1. bare tetragonal W2N(001), of the β-Mo2N type, recoil ejection of N from the surface, one trajectory with 8.519 eV imparted along the outward normal to the topmost atom, N, held to the surface by 5 N-W bonds, 1.46 nm² surface cell at 0 K: r2SCAN molecular dynamics sphere-integrated magnetic moment on the N after 5.07 fs 0.00 Bohr magnetons, sphere-integrated magnetic moment on the N after 10.66 fs 0.00 Bohr magnetons, sphere-integrated magnetic moment on the N after 16.23 fs 0.00 Bohr magnetons, sphere-integrated magnetic moment on the N after 25.42 fs 1.30 Bohr magnetons, sphere-integrated magnetic moment on the N after 39.46 fs 1.68 Bohr magnetons, sphere-integrated magnetic moment on the N after 59.11 fs 1.83 Bohr magnetons